We ran HSE on substitutional silicon (Si_Hf) near the interface in an amorphous HfO$_2$-on-InGaZnO$_4$ stack, both layers amorphous (2.6 Å into the amorphous HfO2 from interface 1) (remark: one site in one model; a metastable level; includes a wider rearrangement of the stack; involves a charge at which the stack's own anions bond to each other; this method missed its lab check) and found that its Fermi level above the amorphous InGaZnO$_4$ VBM at which charge states +2 and +1 have equal formation energy is 2.53 eV.
When an O vacancy with 2 N in place of 2 O beside it near the interface of amorphous SiO2 on amorphous InGaZnO4 (model 2) (3.2 Å into the amorphous InGaZnO4 from interface 1) is calculated with TASK (remark: one site in one model; a metastable level in HSE06; the glass itself may hold the carrier; involves a charge at which two N have bonded as N2 or its anion; a nearby site is lower; a lower state of another sort isn't counted; the defect moves or rebonds away from this site; includes a wider rearrangement of the stack; an unsure charge correction; the same calculation in HSE06 missed its lab check), the Fermi level above the amorphous InGaZnO$_4$ VBM at which charge states +5 and +4 have equal formation energy is 1.64 eV.
We ran TASK on substitutional carbon (C_O) near the interface in an amorphous Al$_2$O$_3$-on-InGaZnO$_4$ stack, both layers amorphous (2.8 Å into the amorphous InGaZnO4 from interface 1) (remark: one site in one model; the glass itself may hold the carrier; includes a wider rearrangement of the stack; an unsure charge correction; the same calculation in HSE06 missed its lab check) and found that its Fermi level above the amorphous InGaZnO$_4$ VBM at which charge states +6 and +4 have equal formation energy is 1.83 eV.